{"compound": "rhombohedral Mn", "space_group": "R-3m, No. 166", "system": "-2% biaxial strain in the (0001) plane", "method": "r2SCAN", "average DOS within approximately ±0.2 eV of the Fermi level [states/eV per atom]": 1.281, "⟨v_F⟩ [10⁵ m/s]": 3.095, "strain energy per atom [meV atom⁻¹]": 17.89, "mean in-plane stress (negative in compression) [GPa]": -14.35}